First-principles data

When the gas-phase dissociative electron attachment e⁻ + SiCl2(NMe2)2 → SiCl2(NMe2) + NMe2⁻ is calculated with r2SCAN-D4//ωB97X-D3(BJ) (remark: not checked against measurements), the thermochemical threshold E_th(0 K) is 3.39 eV. We ran ωB97M-V//ωB97X-D3(BJ) on dissociative ionization of gaseous C2F3I by electron impact to give rearranged CFICF⁺, neutral F and 2 outgoing electrons (parent molecule: trifluoroiodoethylene) and found that its thermochemical threshold E_th(0 K) is 14.37 eV. When the reaction InCl2(OH2)(g) + e⁻ → InCl2⁺(g) + H2O(g) + 2e⁻ is calculated with CCSD(T)//ωB97X-D3(BJ) (remark: not checked against measurements), the thermochemical threshold E_th(0 K) is 8.73 eV. We ran r2SCAN-D4//ωB97X-D3(BJ) on the gas-phase ion-pair formation e⁻ + CrCl4 → CrCl3⁺ + Cl⁻ + e⁻ (remark: not checked against measurements) and found that its thermochemical threshold E_th(0 K) is 9.15 eV. When the dissociative (e,2e) ionization of gas-phase InH3(C2H4) to C2H4⁺ and neutral InH3 is calculated with PBE0-D3(BJ)//ωB97X-D3(BJ) (remark: not checked against measurements), the thermochemical threshold E_th(0 K) is 10.56 eV. When the electron-induced loss of a singly charged oxygen cation from gas-phase MnOCl leaving neutral MnCl and 2 free electrons is calculated with PBE0-D3(BJ)//ωB97X-D3(BJ) (remark: not checked against measurements), the thermochemical threshold E_th(0 K) is 17.77 eV. When Cl⁻ formation from gaseous MgCl(NCO) by electron-induced ion-pair dissociation, leaving Mg(NCO)⁺ is calculated with B2GP-PLYP-D3(BJ)//ωB97X-D3(BJ) (remark: not checked against measurements), the thermochemical threshold E_th(0 K) is 8.99 eV. When Cl-atom loss on electron ionization of gaseous MoCl(CO)2 (products: Mo(CO)2⁺ + Cl + 2 e⁻) is calculated with ωB97M-V//ωB97X-D3(BJ) (remark: not checked against measurements; a ground state's spin is unsure), the thermochemical threshold E_th(0 K) is 11.09 eV. We ran PBE0-D3(BJ)//ωB97X-D3(BJ) on the gas-phase dissociative ionization e⁻ + BH(OiPr) → B(OiPr) + H⁺ + 2 e⁻ (remark: not checked against measurements) and found that its thermochemical threshold E_th(0 K) is 16.14 eV. When the gas-phase ion-pair formation e⁻ + Ru(tBu-dad) → Ru⁺ + tBu-dad⁻ + e⁻ (tBu-dad: 1,4-di-tert-butyl-1,4-diazabutadiene) is calculated with PBE0-D3(BJ)//ωB97X-D3(BJ) (remark: not checked against measurements; a ground state's spin is unsure; an atom's spin-orbit lowering may be too small), the thermochemical threshold E_th(0 K) is 9.41 eV. When the gas-phase reaction e + Fe(CO) → Fe⁺ + CO + 2e is calculated with PBE0-D3(BJ)//ωB97X-D3(BJ) (remark: not checked against measurements; a ground state's spin is unsure; the neutral has a lower form), the thermochemical threshold E_th(0 K) is 8.22 eV. We ran B2GP-PLYP-D3(BJ)//ωB97X-D3(BJ) on dissociative electron capture by SrI to give Sr + I⁻ in the gas phase (remark: not checked against measurements; the neutral has a lower form) and found that its thermochemical threshold E_th(0 K) is 0.15 eV. When the gas-phase dissociative electron attachment e⁻ + tBuCHO → (CH3)2CCHO + CH3⁻ (parent molecule: 2,2-dimethylpropanal) is calculated with B2GP-PLYP-D3(BJ)//ωB97X-D3(BJ) (remark: not checked against measurements), the thermochemical threshold E_th(0 K) is 3.15 eV. When the process e⁻ + AlCl(OH)2 → AlCl(OH)⁻ + OH (DEA, gas phase) is calculated with CCSD(T)//ωB97X-D3(BJ) (remark: not checked against measurements), the thermochemical threshold E_th(0 K) is 3.55 eV. We ran ωB97M-V//ωB97X-D3(BJ) on the gas-phase ion-pair formation e⁻ + Ru(Me-amd)2(CO)2 → Ru(Me-amd)(CO)2⁺ + Me-amd⁻ + e⁻ (Me-amd: N,N'-dimethylacetamidinato) (remark: not checked against measurements; a ground state's spin is unsure) and found that its thermochemical threshold E_th(0 K) is 8.42 eV. When the ZrI + O⁻ channel of DEA to gaseous ZrOI is calculated with r2SCAN-D4//ωB97X-D3(BJ) (remark: not checked against measurements; a ground state's spin is unsure), the thermochemical threshold E_th(0 K) is 6.33 eV. We ran CCSD(T)//ωB97X-D3(BJ) on the gas-phase ion-pair formation e⁻ + AlMe2 → AlMe⁺ + CH3⁻ + e⁻ (remark: not checked against measurements) and found that its thermochemical threshold E_th(0 K) is 9.61 eV. We ran CCSD(T)//ωB97X-D3(BJ) on the gas-phase dissociative electron attachment e⁻ + PH2(OtBu) → PH(OtBu)⁻ + H (remark: not checked against measurements) and found that its thermochemical threshold E_th(0 K) is 2.41 eV. We ran B2GP-PLYP-D3(BJ)//ωB97X-D3(BJ) on the ZrF3(NH3) + F⁻ channel of DEA to gaseous ZrF4(NH3) (remark: not checked against measurements) and found that its thermochemical threshold E_th(0 K) is 3.43 eV. When the gas-phase dissociative ionization e⁻ + PH2(SiMe3) → PH(SiMe3) + H⁺ + 2 e⁻ is calculated with PBE0-D3(BJ)//ωB97X-D3(BJ) (remark: not checked against measurements), the thermochemical threshold E_th(0 K) is 16.99 eV. We ran ωB97M-V//ωB97X-D3(BJ) on the electron-induced loss of a singly charged fluorine cation from gas-phase ClF2 leaving neutral ClF and 2 free electrons (remark: not checked against measurements) and found that its thermochemical threshold E_th(0 K) is 18.17 eV. When the gas-phase dissociative electron attachment e⁻ + BCl2(OEt) → BCl2⁻ + OEt is calculated with r2SCAN-D4//ωB97X-D3(BJ) (remark: not checked against measurements; a structure keeps a stray imaginary mode), the thermochemical threshold E_th(0 K) is 4.34 eV. When the gas-phase dissociative electron attachment e⁻ + GeCl2(SMe2) → GeCl(SMe2) + Cl⁻ is calculated with PBE0-D3(BJ)//ωB97X-D3(BJ) (remark: not checked against measurements), the thermochemical threshold E_th(0 K) is 0.47 eV. We ran B2GP-PLYP-D3(BJ)//ωB97X-D3(BJ) on the electron-induced loss of a singly charged chlorine cation from gas-phase SnCl2Br leaving neutral SnClBr and 2 free electrons (remark: not checked against measurements) and found that its thermochemical threshold E_th(0 K) is 14.68 eV.